r²SCAN+rVV10 run on Ta₄AlC₃(0001)/La₂SiO₅(010) interface (remark: this method failed a lab check: work of separation) finished: W_sep = 1.17 J m-2
r²SCAN+rVV10 run on Pnma TlAgTe(101) on P21 HfZrO4(102) [ferroelectric hafnia (210)] finished: W_sep = 0.90 J m-2, d_min (film–substrate) = 2.46 Å, interface dipole Δ = -0.08 eV
r²SCAN+rVV10 run on ZrIr₃(100)/Ni₃P(110) interface finished: W_sep = 3.96 J m-2, d_min (film–substrate) = 2.30 Å, contact potential difference = -0.18 eV
r²SCAN+rVV10 run on Pnma SrCO3(001) on R-3m LaCuO2(01-12) finished: W_sep = 0.81 J m-2, d_min (film–substrate) = 2.43 Å, interface dipole Δ = -1.31 eV
r²SCAN+rVV10 run on TiN(100)/Zr(101̄0) interface finished: W_sep = 2.95 J m-2, d_min (film–substrate) = 2.19 Å, contact potential difference = -0.95 eV
r²SCAN+rVV10 run on AlGaAs₂(100) [zincblende (110)]/Ca₃VN₃(001) interface finished: W_sep = 1.41 J m-2, d_min (film–substrate) = 1.86 Å, interface dipole Δ = 1.77 eV
r²SCAN+rVV10 run on Nb₅Te₄(100)/AlGa₃N₄(010) [wurtzite (11-20)] interface (remark: this method failed a lab check: work of separation) finished: W_sep = 0.22 J m-2
r²SCAN+rVV10 run on F-43m AlAs(110) on P-3m1 HfS2(0001) finished: W_sep = 0.21 J m-2, d_min (film–substrate) = 3.34 Å, interface dipole Δ = -0.13 eV
r²SCAN+rVV10 run on P4/nmm SrTiN2(001) on P21/m ZrS3(001) finished: W_sep = 0.51 J m-2, d_min (film–substrate) = 3.20 Å, interface dipole Δ = -1.92 eV
r²SCAN+rVV10 run on Fd-3m YIr2(111) on Pm-3m Cu3Au(111) finished: W_sep = 3.35 J m-2, d_min (film–substrate) = 2.54 Å, contact potential difference = -1.47 eV
r²SCAN+rVV10 run on Pm-3m ScRh3(100) on Cmcm TiSi2(010) finished: W_sep = 5.53 J m-2, d_min (film–substrate) = 2.28 Å, contact potential difference = -0.38 eV
r²SCAN+rVV10 run on Ag(111) bonded to ZnF₂(100) (remark: this method failed a lab check: a work of adhesion's change between two substrates) finished: W_sep = 0.48 J m-2, adhesion work (no more than twice the surface energy of the metal) = 0.48 J m-2, contact angle θ = 128 degrees